Calculated properties

We ran HSE06 on Ti3AlC (titanium aluminum carbide) (space group No. 221) (+1.2% (001) biaxial strain) and found that its lowest optical phonon at the zone centre (negative if imaginary) is 208.2 cm⁻¹.
We ran r2SCAN on Li2GeSSe2 (space group Cmc21) and found that its lowest optical phonon at the zone centre (negative if imaginary) is 55.66 cm⁻¹.
We ran rVV10 on SiSH2 (space group No. 8) and found that its lowest optical phonon at the zone centre (negative if imaginary) is 71.38 cm⁻¹.
When Z-phase TaCrN (space group No. 129) is calculated with LDA, the lowest optical phonon at the zone centre (negative if imaginary) is 107.9 cm⁻¹.